The etch step (*O)2SiF(OH) + HCl(g) → (*O)2SiClF + H2O(g) (HCl replacing OH) on α-quartz SiO2(0001) surface with 9.7 geminal OH groups per nm² (computational cell spanning 1.44 nm² in the surface plane) was studied in r2SCAN+rVV10, where its zero-point correction to the activation barrier (from the adsorbed state) equals 0.08 eV, its zero-point correction to the transition-state energy (relative to the separated reactants) equals 0.13 eV, its zero-point correction to the adsorption energy before reaction equals 0.05 eV and its zero-point correction to the reaction energy (from the separated reactants to the separated products) equals 0.04 eV.
Within r2SCAN+rVV10, the etch step (*Si)2SiF2 + HF(g) + H2O(g) → (*Si)SiF3 + *SiH + H2O(g) (HF breaking the Si-Si back bond, with H2O as the proton's relay; once the site has reacted with 1 HF) on Si(100)(2×1)-H, one H atop each dimer atom (simulation cell with a 1.18 nm² cross-section parallel to the surface) is found to have a zero-point correction to the activation barrier (from the adsorbed state) of -0.07 eV, a zero-point correction to the transition-state energy (relative to the separated reactants) of 0.09 eV, a zero-point correction to the co-adsorption energy of both molecules before reaction of 0.16 eV and a zero-point correction to the reaction energy (from the separated reactants to the separated products) of 0.03 eV.